| Formula | Symmetry | Case | Method | ΔV/V [%] |
|---|---|---|---|---|
| Mo$_4$Ti$_8$CN$_3$ | P-3m1 | at 4 GPa | DFT (r2SCAN) | -1.885 |
| TaVS5 | I4mm | at 4 GPa | DFT-PBEsol | -7.315 |
| SnHfSr$_2$O$_6$ | P4/mmm | at 10 GPa | DFT-PBEsol | -5.173 |
| Cu$_4$Ag$_2$Ni | I4mm | at 8 GPa | DFT-PBEsol | -4.552 |
| PtNiSi | P63/mmc | at 10 GPa | DFT-PBEsol | -3.709 |
| HfZrC2O8 | I-4m2 | at 6 GPa | DFT-PBEsol | -2.542 |
| LaNbO4 | I41/a | at 9 GPa | DFT-PBE | -7.073 |
| Tl$_3$AsS$_3$ | R3m | at 0.5 GPa | DFT-PBEsol | -1.905 |